Calculated properties

formula	space group	method	result
Na2U2O7	C2/m	r2SCAN	hole effective mass at 9° from the normal to the bc plane 2.6 m0; hole effective mass along the b axis 4.8 m0; effective mass of holes at 9° to the c-axis 6.0 m0
FePO4	I-4	r2SCAN+U	effective mass of holes in the a–b plane 15 m0
Rb2Sc2ZrS6	C2/m	r2SCAN+rVV10	effective hole mass parallel to a 0.45 m0; hole effective mass along the b axis 0.49 m0; hole effective mass mh* normal to the (001) plane 27 m0
Cs2NaGdSb2	Ibam	r2SCAN+rVV10	hole mass parallel to the c-axis 0.69 m0; effective hole mass parallel to a 0.92 m0; hole effective mass along the b axis 16 m0